When the (102) surface of TiVCu (P4/nmm) is calculated with r2SCAN, the work function is 3.9 eV.